[r2SCAN+rVV10] Hf₀.₅Zr₀.₅O₂:(Al,Mo) in the polar Pca2₁ phase, on 12.5% and 6.25% of cation sites respectively, stress-free, one quasi-random Hf13Zr13Al4Mo2O64 cell, uniform polarization reversal with the polar and spacer layers swapping roles: mean anion displacement relative to the cations = 0.378 Å, Z* of an anion averaged over its travel = -1.94 e
[r2SCAN with HSE06 band edges + a polaron self-interaction correction] CaF₂ (calcium fluoride) (space group No. 225), potassium-on-calcium substitution (KCa) (remark: the host's gap may be too narrow; this method missed its lab check): (0/-1) level relative to the valence band maximum = 2.44 eV, (0/-1) level's depth below the conduction band minimum = 7.00 eV
[r2SCAN+rVV10] one strontium atom on an unsupported 1T-PtS₂ monolayer with two sulfur vacancies, one on each side, at the closest possible distance, at the transition state for passing through: E_def of the sheet = 3.97 eV
[r2SCAN+rVV10] BF3 adsorbed on bare InP(110), coverage 0.68 per nm², intact: shortest adsorbate–surface B–P distance = 2.13 Å, largest B-F bond length change, adsorbed minus free molecule = 0.097 Å
[RPBE ΔSCF on r2SCAN+rVV10 geometries] bare cubic TaN(100), distorted, surface Ta atom (bonded to 5 N, and to Cl and Mo of the adsorbate; 0.4 Å below the adsorbate-free surface's top heavy atom; one of 2 alike) beside intact adsorbed MoCl5, coverage 0.65 per nm² (remark: its lab check passed, but had no case like this; the thin slab distorts; the surface is metastable, as it has a lower form; may be in another magnetic state; the slab is probably too thin, so it may be 0.4 eV off; its calibration, in a metal, may not carry over): binding energy of the Ta 4f7/2 photoemission line (zero at the Fermi level, calibrated using one measured line) = 23.96 eV
[r2SCAN+rVV10] pristine Ru(0001), band of the symmetric C-H stretch of CH2 bonded to C and S (one mode per cell) at the reacting site after the step EtSH → SEt* + H* (EtSH dissociates at a bond to H), 1.0 nm² cell (remark: not checked against measurements; the product may have lower forms): infrared intensity per cell for polarization perpendicular to the surface = 0.7 km/mol
[r2SCAN+rVV10 on rev-vdW-DF2 geometries] clean tantalum (110) surface, ordered monolayer of the carboxylic acid C13H10O2 (R-COOH → RCOO* + ½ H2, R = biphenyl-4-yl) (remark: not checked against measurements; a small difference, which magnifies errors; at one density or more, a carboxylate has bent over, and binds through its carbon too): ΔE per added molecule (3.72 → 4.35 molecules/nm², ΔE < 0 favorable) = -4.0 eV, ΔE per added molecule (4.35 → 5.21 molecules/nm², ΔE < 0 favorable) = -1.0 eV
[HSE06-D3(BJ)//r2SCAN+rVV10] GaF3(01-12) at its fivefold site, ligand transfer F* + SiCl(CH3)3 → Cl* + SiF(CH3)3, which hands Cl to a top Ga atom (originally bonded to 5 F), 2.01 nm² cell (remark: r2SCAN+rVV10 missed its lab check on barriers; a lower path may exist; a more strongly bound state lies off this path; the ligand ends on another atom): overall activation barrier including product desorption (maximum energy increase from any state to a subsequent one) = 0.77 eV
[detailed balance with unit sticking on rev-vdW-DF2] BH₂N(C(CH₃)(NCH₃))(CH₃) surface species on nickel (111) (remark: this method missed its lab check on binding energies; a lower, chelated state may have been missed): log10 of the desorption rate constant in s⁻¹ at 300 °C = -0.7, log10 of the desorption rate constant in s⁻¹ at 400 °C = 2.3
[r2SCAN with half a core hole] a-In-Ga-O (cation ratio In:Ga = 1:5), O atom (of a hydroxyl; neighbours Ga at 1.84 Å (which has 4 O), In at 2.15 Å (6 O); H at 0.987 Å; 0.99 Å from the defect) at interstitial H (charge +1; as a hydroxyl; nearest metals Ga at 2.2 Å, Ga at 2.5 Å, In at 2.6 Å, Ga at 2.8 Å and Ga at 3.0 Å), 1 eV broadening, energy scale calibrated to ZnO's measured peak (remark: not checked against measurements; a learned potential made the glass): σ_peak (O K-edge absorption, 1st of 3 peaks) = 0.77 Mb, σ_abs at O K-edge peak 2 of 3 = 1.58 Mb, σ_peak (O K-edge XAS, peak 3 of 3) = 0.49 Mb
[PBEsol] pristine Mo(110), band of the in-plane vibration of H bonded to three Mo (mixed with the up-and-down vibration of H bonded to three Mo; the higher in wavenumber of 2 such; one mode per cell) at the reacting site after the step aniline → NHPh* + H* (aniline dissociates at a bond to H), 1.1 nm² cell (remark: not checked against measurements; the product may have lower forms): infrared intensity per cell for polarization perpendicular to the surface = 0.1 km/mol
[HSE06] zinc-blende GeSi (space group F-43m), W on Ge's site, ordered model, charge -2 (remark: from a small supercell, whose images affect the defect strongly): diagonal element of the isotropic on-site force-constant matrix of W = 21.9 eV/Å²